Calculated properties

## orthorhombic Zn6Hg2S6TeSe (space group Imm2, no. 44)
HSE results
directionally averaged hole effective mass (harmonic mean): 0.329 m₀
E_mix (ref. Zn3HgS3Se and Zn3HgS3Te, both Amm2): 1.886 meV atom⁻¹

## monoclinic BaCuBSe3 (space group C2/m, no. 12)
r²SCAN results
remark: doubtful
directionally averaged hole effective mass (harmonic mean): 0.741 m₀

## orthorhombic Pb2CdSSe2 (space group Imm2, no. 44)
HSE12s results
remark: doubtful
directionally averaged hole effective mass (harmonic mean): 0.301 m₀

## Cs2TlVSe4 (space group I-42m)
optPBE-vdW results
remark: doubtful
directionally averaged hole effective mass (harmonic mean): 1.595 m₀

## monoclinic Bi5SbSe3Te6 (space group Cm, no. 8)
rev-vdW-DF2 results
remark: doubtful: the gap is so narrow that the bands may be inverted
directionally averaged hole effective mass (harmonic mean): 0.224 m₀

## trigonal RbLi2AcBi2 (space group P-3m1, no. 164)
r²SCAN results
directionally averaged hole effective mass (harmonic mean): 0.236 m₀

## BaSrTe2 (space group R-3m)
r²SCAN results
directionally averaged hole effective mass (harmonic mean): 0.404 m₀

## orthorhombic Cs3VO2S2 (space group Imm2, no. 44)
r²SCAN results
remark: doubtful: it relaxed to a cell whose proportions differ from the given one's by over 8%
directionally averaged hole effective mass (harmonic mean): 1.969 m₀

## monoclinic Sc2AlN3 (space group P2_1/m, no. 11)
MS0 results
directionally averaged hole effective mass (harmonic mean): 0.444 m₀

## NaMg2AlS4 (space group I-42m)
WC results
remark: doubtful
directionally averaged hole effective mass (harmonic mean): 1.803 m₀

## trigonal MgHgZn2Te4 (space group P3m1, no. 156)
DFT-LDA results
remark: doubtful: the gap is so narrow that the bands may be inverted
directionally averaged hole effective mass (harmonic mean): 0.105 m₀

## BaAu2GeTe4 (space group I222)
r²SCAN+SOC results
remark: doubtful: the gap is so narrow that the bands may be inverted
directionally averaged hole effective mass (harmonic mean): 0.583 m₀

## orthorhombic Si2As2O (space group Cmc2_1, no. 36)
LAK results
directionally averaged hole effective mass (harmonic mean): 0.816 m₀
median photon energy of the optical transitions: 5.028 eV

## monoclinic BaMoO4 (space group P2_1/m, no. 11)
r²SCAN results
directionally averaged hole effective mass (harmonic mean): 3.165 m₀

## tetragonal CaFAt (space group P4/nmm, no. 129)
rVV10 results
remark: doubtful
directionally averaged hole effective mass (harmonic mean): 0.662 m₀

## InTe (space group R-3m)
optB86b-vdW results
remark: doubtful: the gap is so narrow that the bands may be inverted
directionally averaged hole effective mass (harmonic mean): 0.082 m₀
experimental value: InTe (tetragonal, I4/mcm): hole mass = 0.26 m_e

## tetragonal Ba2Sr2Bi2S (space group I4/mmm, no. 139)
r²SCAN+SOC results
directionally averaged hole effective mass (harmonic mean): 0.233 m₀

## monoclinic Ag3CdHg2P3S12 (space group C2, no. 5)
r²SCAN results
directionally averaged hole effective mass (harmonic mean): 0.708 m₀
E_mix (ref. AgHgPS4 and AgCdPS4, both I-4): -0.086 meV atom⁻¹

## MgCdTe2 (space group I-42d)
SCAN+rVV10 results
directionally averaged hole effective mass (harmonic mean): 0.327 m₀

## monoclinic Mg3SeS2 (space group Pm, no. 6)
GGA-PBEsol results
directionally averaged hole effective mass (harmonic mean): 0.766 m₀
E_mix (ref. MgSe and MgS, both R3m): 7.207 meV atom⁻¹

## rhombohedral GeBi2S2Te2 (space group R3m, no. 160)
r²SCAN results
directionally averaged hole effective mass (harmonic mean): 0.819 m₀

## monoclinic Li4SnPbS4Se2 (space group Cm, no. 8)
TM results
directionally averaged hole effective mass (harmonic mean): 0.867 m₀

## rhombohedral HfS2 (space group R-3m, no. 166), sheet, 2 layers
rVV10 results
directionally averaged hole effective mass (harmonic mean): 0.265 m₀

## C14N2H6SeS (space group P1)
optB88-vdW results
remark: doubtful
directionally averaged hole effective mass (harmonic mean): 0.529 m₀